r²SCAN predicts that the (100) surface of Cr3Ir in Pm-3n (ending in half a plane of Cr over Cr2Ir) has an isotropic surface stress f (tensile positive) of -0.4 N/m.

r2SCAN+rVV10 gives PdSbTe<sub>3</sub> in #12 a DOS at E<sub>F</sub> with SOC of 0.45 per eV per atom.

r2SCAN with HSE06 band edges gives N on Se's site in La4Si2O7Se3 in I41/amd (site 4b at 0 0.25 0.38) (remark: further charges may be stable) a number of unpaired electrons in the 0 charge state of 1 and a number of unpaired electrons in the -1 charge state of 0.00.

HSE predicts that a vacancy–H defect pair (V<sub>O</sub>–H<sub>i</sub>) in argutite (GeO<sub>2</sub>) (remark: the atom fills the vacancy) has a metastable (+2/+1) level relative to the valence band maximum of 0.95 eV and a metastable (+2/+1) level's depth below the conduction band minimum of 2.79 eV.

r²SCAN gives the (100) face of Rh2NdP2 in P4/nmm (Rh2NdP2-terminated, with Rh2NdP2 beneath) an outward displacement of the outermost Nd atoms relative to the slab centre of -0.05 angstrom.

HSE predicts that CsCeF<sub>5</sub>(001) surface in #14 (top layer CsF, then Cs, from the bulk band edges) has a valence band maximum below the vacuum level of 9.6 eV.

r²SCAN predicts that Tb<sub>3</sub>Mn<sub>3</sub>Ga<sub>2</sub>Si(11-20) surface in #189 (top layer 2 Mn, then Ga<sub>2</sub>Si) has a work function of 3.9 eV.

HSE gives the (10-10) surface of CH3O3PPb in R-3 (ending in H (out of H2O) over H, HC (out of H3CPO), H, H, CO, O (out of HO), H2P (out of H2CP), Pb, O, HO (out of H2O) and CO, from the bulk band edges) a valence band maximum below the vacuum level of 6.8 eV.

HSE gives interstitial H in wurtzite AlN in P63mc a μ<sub>spin</sub>(q = +1) of 0 μ_B and a μ<sub>spin</sub>(q = -1) of 0 μ_B.

r2SCAN+rVV10 gives Mg<sub>2</sub>In<sub>2</sub>S<sub>5</sub> in #164 an exfoliation energy of 16.2 meV/Å², an exfoliation energy per atom of 23 meV per atom, an ionisation energy of the monolayer of 5.98 eV, a single-layer electron affinity of 4.08 eV and a layer thickness z<sub>max</sub> − z<sub>min</sub> from atomic coordinates of 12.61 angstrom.

r2SCAN with HSE06 band edges gives Cl on O's site in Sr2PO3N in Pnma (site 8d at 0.23 0.53 0.33) (remark: further charges may be stable) a zero-phonon line energy E<sub>ZPL</sub> for capture of a hole by the defect with charge -1 of 3.16 eV, an E<sub>rel</sub> (h⁺ capture at q = -1) of 1.30 eV, an average phonon energy for hole capture in charge state -1 of 70 meV, a lower-bound Huang-Rhys factor for capture of a hole by the defect with charge -1 of 18.4, a classical nonradiative hole-trapping barrier (defect charge -1 before capture) of 0.67 eV and an E<sub>em</sub> (radiative h⁺ capture, initial charge -1) of 1.87 eV.

r²SCAN gives Fe<sub>2</sub>MnGa(001) surface in #139 (top layer 2 Fe, then MnGa) a work function of 4.7 eV.